Relaxed structures from a DFT study of the Ga vacancy at the Ga core of the Lomer edge dislocation in GaAs (F-43m)

They can include metastable forms and reference structures, such as a clean host or a free molecule. Learned potentials proposed many of the starting structures, and made any amorphous part.

The defect in the dipole's cell (As280Ga279, charge -2, net moment 1 μB), relaxed in r2SCAN:
559
Lattice="19.9079 -20.1493 -2.0116 19.9108 20.1493 1.9971 0 0 16.0337" pbc="T T T"
Ga 11.926 -1.331 -0.074
Ga 19.955 -17.999 -0.008
As 22.05 -16.564 -0.01
As 18.085 -16.5 -0.007
Ga 24.432 -12.281 -0.01
Ga 20.444 -12.24 -0.009
Ga 16.547 -12.141 -0.007
Ga 12.633 -11.98 -0.005
As 26.507 -10.882 -0.01
As 18.532 -10.751 -0.011
As 22.456 -10.805 -0.01
As 10.617 -10.675 -0.006
As 14.639 -10.679 -0.007
Ga 8.66 -6.662 -0.011
Ga 12.605 -6.671 0
Ga 16.491 -6.554 -0.012
Ga 20.362 -6.468 -0.009
Ga 24.376 -6.459 -0.01
Ga 28.474 -6.385 -0.011
Ga 32.572 -6.387 -0.012
As 10.634 -5.339 -0.024
As 6.734 -5.233 0.01
As 14.501 -5.216 -0.015
As 18.352 -5.033 -0.012
As 22.314 -5.021 -0.011
As 26.359 -4.974 -0.01
As 34.689 -4.977 -0.014
As 30.524 -4.867 -0.012
Ga 9.491 -1.167 0.043
Ga 5.574 -0.812 0.004
Ga 15.672 -0.831 -0.023
Ga 1.55 -0.737 0.001
Ga 19.682 -0.74 -0.011
Ga 23.724 -0.696 -0.009
Ga 37.327 -0.696 -0.015
Ga 27.801 -0.624 -0.011
Ga 33.252 -0.624 -0.012
As 19.56 -19.402 1.996
Ga 18.302 -15.087 1.997
Ga 22.261 -15.138 1.995
As 20.336 -13.664 1.996
As 24.348 -13.736 1.994
As 16.479 -13.519 1.997
Ga 18.53 -9.357 1.995
Ga 22.457 -9.359 1.995
Ga 26.497 -9.392 1.993
Ga 10.619 -9.334 2
Ga 14.63 -9.332 1.998
As 8.615 -8.009 1.996
As 12.625 -8.02 2
As 16.579 -7.931 1.992
As 20.471 -7.897 1.995
As 24.464 -7.922 1.994
As 28.508 -7.883 1.993
Ga 10.633 -4.029 1.996
Ga 6.863 -3.851 2.003
Ga 14.395 -3.876 2
Ga 18.157 -3.625 1.995
Ga 22.126 -3.591 1.995
Ga 26.223 -3.516 1.995
Ga 34.826 -3.518 1.991
Ga 30.525 -3.367 1.993
As 8.811 -2.503 1.995
As 12.456 -2.518 2.004
As 5.133 -2.208 2.004
As 16.113 -2.218 1.992
As 20.046 -2.146 1.995
As 24.057 -2.117 1.996
As 36.995 -2.117 1.989
As 28.219 -2.017 1.993
As 32.833 -2.017 1.992
Ga 8.201 1.922 2.007
Ga 13.069 1.883 1.982
Ga 4.064 2.105 2.005
Ga 17.18 2.09 1.992
Ga 21.19 2.145 1.996
Ga 25.116 2.21 1.995
Ga 35.94 2.212 1.991
Ga 28.791 2.675 1.995
Ga 32.262 2.672 1.991
As 10.619 3.104 1.997
As 6.248 3.47 2.002
As 14.995 3.462 1.997
As 19.096 3.581 1.998
As 23.06 3.646 1.996
As 26.768 3.929 1.994
As 34.285 3.928 1.991
As 30.528 4.271 1.993
Ga 8.596 7.721 2.002
Ga 12.632 7.706 1.997
Ga 16.711 7.857 1.997
Ga 20.697 7.902 1.996
Ga 24.598 8.006 1.996
Ga 28.515 8.168 1.993
As 10.618 9.238 2
As 14.631 9.255 2
As 18.686 9.34 1.998
As 22.61 9.395 1.996
As 26.506 9.469 1.996
Ga 24.646 13.581 1.998
Ga 16.759 13.68 1.999
Ga 20.776 13.676 1.997
As 18.824 15.123 1.998
As 22.793 15.114 1.998
Ga 19.955 -17.999 4
As 22.049 -16.563 4
As 18.085 -16.5 4.001
Ga 24.433 -12.282 3.999
Ga 20.445 -12.241 4.001
Ga 16.547 -12.141 4.002
Ga 12.633 -11.98 4.004
As 26.507 -10.882 3.996
As 18.533 -10.752 4.001
As 22.457 -10.806 4
As 10.616 -10.677 4.004
As 14.64 -10.679 4.003
Ga 8.645 -6.674 4.005
Ga 12.604 -6.675 4.003
Ga 16.505 -6.57 4.002
Ga 20.369 -6.473 4
Ga 24.38 -6.461 3.999
Ga 28.476 -6.385 3.998
Ga 32.573 -6.388 3.997
As 10.622 -5.36 4.005
As 6.74 -5.219 4.005
As 14.514 -5.234 4.003
As 18.358 -5.038 4.001
As 22.319 -5.023 4
As 26.362 -4.975 3.999
As 34.69 -4.977 3.995
As 30.525 -4.867 3.997
Ga 9.418 -1.238 4.005
Ga 11.854 -1.245 4.005
Ga 5.57 -0.811 4.007
Ga 15.684 -0.836 4.002
Ga 1.549 -0.737 4.008
Ga 19.689 -0.743 4.001
Ga 23.727 -0.697 4.001
Ga 37.326 -0.696 3.994
Ga 27.802 -0.624 3.998
Ga 33.252 -0.624 3.996
As 7.765 0.532 4.006
As 13.493 0.527 4.003
As 3.687 0.699 4.008
As 17.554 0.692 4.001
As 21.585 0.745 4.001
As 25.614 0.828 3.999
As 35.443 0.83 3.995
As 29.28 1.336 3.999
As 31.772 1.335 3.995
Ga 10.615 4.623 4.005
Ga 6.407 4.915 4.006
Ga 14.833 4.899 4.003
Ga 18.883 5.004 4.002
Ga 22.843 5.059 4.001
Ga 26.68 5.302 3.999
Ga 34.375 5.302 3.995
Ga 30.528 5.571 3.997
As 8.584 6.216 4.005
As 12.651 6.205 4.004
As 16.795 6.408 4.003
As 20.808 6.482 4.001
As 24.665 6.631 4.001
As 28.518 6.832 3.997
As 32.537 6.834 3.996
Ga 10.617 10.743 4.004
Ga 14.64 10.744 4.004
Ga 18.686 10.785 4.002
Ga 22.613 10.789 4.002
Ga 26.526 10.82 3.997
As 16.675 12.219 4.003
As 24.568 12.215 4.003
As 12.634 12.264 4.004
As 20.674 12.252 4.002
Ga 22.991 16.531 4.001
Ga 19.015 16.556 4.002
As 21.101 18.005 4.001
As 19.561 -19.402 6.004
Ga 18.302 -15.087 6.006
Ga 22.26 -15.137 6.004
As 20.335 -13.663 6.006
As 24.347 -13.736 6.003
As 16.478 -13.519 6.007
Ga 18.531 -9.358 6.007
Ga 22.457 -9.359 6.005
Ga 26.498 -9.393 6.001
Ga 10.62 -9.334 6.008
Ga 14.63 -9.332 6.007
As 8.616 -8.009 6.016
As 12.625 -8.019 6.007
As 16.58 -7.932 6.012
As 20.471 -7.897 6.006
As 24.465 -7.922 6.003
As 28.508 -7.883 6.002
Ga 10.633 -4.029 6.013
Ga 6.863 -3.851 6.007
Ga 14.395 -3.877 6.006
Ga 18.157 -3.625 6.007
Ga 22.126 -3.591 6.004
Ga 26.223 -3.516 6.004
Ga 34.826 -3.518 5.999
Ga 30.525 -3.367 6.002
As 8.811 -2.504 6.015
As 12.456 -2.518 6.006
As 5.133 -2.208 6.009
As 16.113 -2.218 6.011
As 20.046 -2.146 6.007
As 24.057 -2.117 6.005
As 36.995 -2.117 5.998
As 28.219 -2.017 6.002
As 32.832 -2.017 6.001
Ga 8.202 1.922 6.005
Ga 13.069 1.883 6.025
Ga 4.064 2.105 6.011
Ga 17.18 2.09 6.01
Ga 21.19 2.145 6.007
Ga 25.116 2.21 6.004
Ga 35.941 2.212 5.999
Ga 28.791 2.674 6.004
Ga 32.262 2.672 6
As 10.619 3.104 6.012
As 6.248 3.471 6.01
As 14.996 3.462 6.009
As 19.096 3.581 6.007
As 23.06 3.646 6.005
As 26.769 3.929 6.003
As 34.285 3.928 6
As 30.528 4.271 6.001
Ga 8.597 7.721 6.008
Ga 12.632 7.706 6.011
Ga 16.711 7.858 6.01
Ga 20.697 7.901 6.007
Ga 24.601 8.01 6.005
Ga 28.513 8.166 6.002
As 10.618 9.238 6.009
As 14.631 9.255 6.009
As 18.686 9.34 6.006
As 22.61 9.394 6.005
As 26.51 9.475 6.004
Ga 24.654 13.592 6.003
Ga 16.76 13.681 6.007
Ga 20.778 13.677 6.006
As 18.825 15.123 6.006
As 22.794 15.116 6.005
Ga 19.956 -17.999 8.008
As 22.051 -16.564 8.008
As 18.085 -16.5 8.01
Ga 24.431 -12.281 8.007
Ga 20.444 -12.24 8.011
Ga 16.547 -12.141 8.011
Ga 12.633 -11.98 8.012
As 26.506 -10.882 8.006
As 18.532 -10.75 8.013
As 22.456 -10.805 8.009
As 10.617 -10.675 8.014
As 14.639 -10.679 8.012
Ga 8.661 -6.662 8.023
Ga 12.605 -6.67 8.006
Ga 16.492 -6.555 8.016
Ga 20.362 -6.468 8.01
Ga 24.377 -6.46 8.008
Ga 28.474 -6.385 8.006
Ga 32.572 -6.388 8.005
As 10.634 -5.338 8.034
As 6.734 -5.233 8.001
As 14.502 -5.217 8.02
As 18.352 -5.033 8.015
As 22.314 -5.022 8.01
As 26.36 -4.974 8.008
As 34.689 -4.978 8.003
As 30.524 -4.867 8.006
Ga 9.491 -1.168 7.967
Ga 5.575 -0.812 8.009
Ga 15.673 -0.831 8.027
Ga 1.55 -0.737 8.015
Ga 19.682 -0.74 8.013
Ga 23.724 -0.696 8.01
Ga 37.327 -0.696 8.002
Ga 27.801 -0.624 8.007
Ga 33.252 -0.624 8.005
As 7.77 0.535 8.01
As 13.489 0.519 8.028
As 3.691 0.698 8.016
As 17.551 0.691 8.013
As 21.582 0.744 8.011
As 25.612 0.827 8.008
As 35.443 0.83 8.003
As 29.28 1.336 8.008
As 31.772 1.335 8.004
Ga 10.604 4.626 8.021
Ga 6.407 4.916 8.015
Ga 14.829 4.891 8.022
Ga 18.879 4.999 8.015
Ga 22.842 5.058 8.01
Ga 26.679 5.301 8.008
Ga 34.375 5.302 8.004
Ga 30.528 5.571 8.005
As 8.579 6.221 8.011
As 12.648 6.201 8.014
As 16.792 6.405 8.013
As 20.805 6.479 8.011
As 24.664 6.63 8.008
As 28.517 6.832 8.007
As 32.537 6.834 8.005
Ga 10.616 10.743 8.014
Ga 14.639 10.744 8.014
Ga 18.685 10.784 8.011
Ga 22.614 10.79 8.008
Ga 26.526 10.821 8.01
As 16.675 12.219 8.011
As 24.569 12.216 8.004
As 12.634 12.264 8.013
As 20.673 12.252 8.009
Ga 22.991 16.531 8.008
Ga 19.015 16.556 8.011
As 21.101 18.005 8.009
Ga 11.926 -1.332 8.084
As 8.831 -2.572 9.916
As 19.559 -19.4 10.013
Ga 18.301 -15.086 10.014
Ga 22.26 -15.138 10.012
As 20.335 -13.664 10.014
As 24.346 -13.737 10.011
As 16.477 -13.519 10.015
Ga 22.453 -9.357 10.013
Ga 26.496 -9.393 10.01
Ga 10.626 -9.329 10.018
Ga 14.628 -9.327 10.014
Ga 18.524 -9.35 10.017
As 8.612 -8.018 10.017
As 12.628 -8.01 10.016
As 16.573 -7.922 10.022
As 20.467 -7.894 10.015
As 24.463 -7.922 10.012
As 28.507 -7.882 10.01
Ga 6.838 -3.886 10.009
Ga 14.279 -3.803 9.99
Ga 18.123 -3.61 10.016
Ga 22.113 -3.586 10.014
Ga 26.218 -3.515 10.012
Ga 34.826 -3.519 10.008
Ga 30.523 -3.366 10.01
As 5.135 -2.213 10.013
As 16.077 -2.217 10.031
As 20.027 -2.145 10.017
As 24.049 -2.116 10.014
As 36.996 -2.117 10.006
As 28.216 -2.017 10.011
As 32.833 -2.017 10.009
Ga 8.242 1.955 9.978
Ga 4.07 2.109 10.013
Ga 17.169 2.085 10.027
Ga 21.185 2.144 10.017
Ga 25.113 2.21 10.013
Ga 35.941 2.212 10.008
Ga 28.791 2.674 10.012
Ga 32.262 2.672 10.008
As 10.618 3.107 10.016
As 14.989 3.446 10.02
As 6.255 3.468 10.02
As 19.09 3.574 10.018
As 23.057 3.644 10.014
As 26.767 3.928 10.012
As 34.285 3.928 10.008
As 30.527 4.27 10.01
Ga 8.595 7.723 10.016
Ga 12.631 7.702 10.021
Ga 16.709 7.857 10.017
Ga 20.697 7.902 10.014
Ga 24.597 8.007 10.012
Ga 28.515 8.168 10.011
As 10.617 9.237 10.018
As 14.629 9.254 10.018
As 18.685 9.339 10.014
As 22.61 9.395 10.012
As 26.506 9.469 10.011
Ga 24.647 13.582 10.009
Ga 16.759 13.681 10.016
Ga 20.775 13.676 10.014
As 18.824 15.123 10.014
As 22.792 15.113 10.011
Ga 10.754 -3.996 10.055
Ga 13.112 1.796 10.131
As 12.427 -2.349 10.229
Ga 19.956 -17.999 12.018
As 22.051 -16.564 12.016
As 18.085 -16.5 12.018
Ga 24.431 -12.281 12.015
Ga 20.444 -12.24 12.018
Ga 16.545 -12.139 12.018
Ga 12.634 -11.98 12.02
As 26.505 -10.881 12.015
As 18.531 -10.75 12.018
As 22.455 -10.805 12.017
As 10.618 -10.675 12.021
As 14.638 -10.676 12.019
Ga 8.647 -6.679 12.023
Ga 12.626 -6.658 12.02
Ga 16.465 -6.531 12.019
Ga 20.354 -6.463 12.017
Ga 24.374 -6.459 12.016
Ga 28.473 -6.385 12.015
Ga 32.572 -6.388 12.013
As 10.623 -5.37 12.022
As 6.735 -5.232 12.022
As 14.491 -5.169 12.019
As 18.343 -5.029 12.018
As 22.31 -5.021 12.017
As 26.358 -4.974 12.016
As 34.689 -4.978 12.012
As 30.524 -4.867 12.014
Ga 8.857 -1.497 12.023
Ga 5.527 -0.82 12.023
Ga 15.498 -0.801 12.018
Ga 1.542 -0.741 12.025
Ga 19.637 -0.734 12.017
Ga 23.709 -0.695 12.017
Ga 37.326 -0.697 12.011
Ga 27.796 -0.623 12.014
Ga 33.252 -0.624 12.013
As 13.137 0.233 12.02
As 7.758 0.605 12.023
As 3.675 0.711 12.024
As 17.468 0.656 12.018
As 21.556 0.737 12.018
As 25.603 0.825 12.016
As 35.443 0.83 12.012
As 29.278 1.335 12.016
As 31.771 1.334 12.012
Ga 10.586 4.622 12.021
Ga 6.407 4.917 12.023
Ga 14.835 4.886 12.02
Ga 18.88 5.001 12.019
Ga 22.841 5.058 12.017
Ga 26.679 5.302 12.016
Ga 34.375 5.302 12.012
Ga 30.528 5.571 12.014
As 8.575 6.226 12.022
As 12.645 6.193 12.021
As 16.792 6.405 12.02
As 20.805 6.48 12.018
As 24.664 6.629 12.017
As 28.517 6.832 12.015
As 32.537 6.833 12.013
Ga 10.615 10.743 12.021
Ga 14.639 10.744 12.021
Ga 18.684 10.784 12.019
Ga 22.612 10.789 12.017
Ga 26.521 10.815 12.015
As 16.674 12.219 12.02
As 24.567 12.215 12.015
As 12.633 12.264 12.021
As 20.672 12.251 12.018
Ga 22.988 16.525 12.016
Ga 19.014 16.555 12.019
As 21.101 18.004 12.016
As 12.426 -2.348 13.816
Ga 13.11 1.797 13.909
As 19.561 -19.402 14.021
Ga 18.301 -15.086 14.022
Ga 22.26 -15.138 14.02
As 20.335 -13.664 14.021
As 24.346 -13.736 14.019
As 16.477 -13.519 14.022
Ga 22.453 -9.357 14.02
Ga 26.496 -9.393 14.019
Ga 10.626 -9.329 14.024
Ga 14.628 -9.328 14.025
Ga 18.524 -9.35 14.02
As 8.612 -8.018 14.028
As 12.628 -8.01 14.024
As 16.573 -7.922 14.016
As 20.468 -7.894 14.02
As 24.463 -7.922 14.02
As 28.507 -7.883 14.018
Ga 10.754 -3.997 13.991
Ga 6.838 -3.886 14.036
Ga 14.28 -3.802 14.047
Ga 18.123 -3.61 14.02
Ga 22.113 -3.585 14.019
Ga 26.217 -3.515 14.02
Ga 34.826 -3.519 14.016
Ga 30.523 -3.366 14.018
As 5.135 -2.213 14.033
As 16.076 -2.216 14.006
As 20.027 -2.145 14.018
As 24.049 -2.116 14.021
As 36.995 -2.117 14.015
As 28.216 -2.017 14.018
As 32.833 -2.017 14.017
Ga 4.07 2.109 14.036
Ga 17.169 2.085 14.009
Ga 21.184 2.144 14.019
Ga 25.113 2.21 14.02
Ga 35.941 2.212 14.016
Ga 28.79 2.674 14.02
Ga 32.262 2.672 14.016
As 10.618 3.107 14.028
As 14.988 3.445 14.019
As 6.254 3.468 14.027
As 19.09 3.573 14.02
As 23.057 3.644 14.02
As 26.767 3.928 14.02
As 34.284 3.928 14.016
As 30.527 4.27 14.018
Ga 8.594 7.723 14.028
Ga 12.63 7.702 14.021
Ga 16.709 7.857 14.023
Ga 20.697 7.902 14.022
Ga 24.598 8.007 14.021
Ga 28.515 8.168 14.019
As 10.617 9.238 14.025
As 14.629 9.254 14.024
As 18.685 9.339 14.023
As 22.61 9.395 14.021
As 26.506 9.47 14.02
Ga 24.645 13.583 14.02
Ga 16.758 13.68 14.024
Ga 20.774 13.675 14.022
As 18.824 15.123 14.023
As 22.791 15.114 14.021
As 8.832 -2.573 14.13
Ga 8.241 1.955 14.068
As 7.769 0.535 16.036
As 13.489 0.52 16.01
As 3.691 0.697 16.034
As 17.551 0.691 16.023
As 21.582 0.744 16.025
As 25.612 0.827 16.024
As 35.443 0.83 16.02
As 29.28 1.336 16.024
As 31.771 1.334 16.021
Ga 10.604 4.627 16.022
Ga 6.406 4.916 16.032
Ga 14.829 4.89 16.017
Ga 18.879 4.999 16.023
Ga 22.841 5.058 16.024
Ga 26.679 5.302 16.024
Ga 34.375 5.302 16.02
Ga 30.528 5.571 16.022
As 8.579 6.221 16.033
As 12.648 6.201 16.027
As 16.791 6.404 16.027
As 20.804 6.479 16.025
As 24.664 6.629 16.025
As 28.517 6.832 16.023
As 32.537 6.834 16.021
Ga 10.615 10.743 16.029
Ga 14.639 10.744 16.028
Ga 18.685 10.784 16.027
Ga 22.612 10.789 16.026
Ga 26.521 10.815 16.026
As 16.674 12.219 16.028
As 24.568 12.215 16.025
As 12.633 12.264 16.029
As 20.672 12.251 16.027
Ga 22.988 16.526 16.027
Ga 19.014 16.555 16.028
As 21.101 18.004 16.028
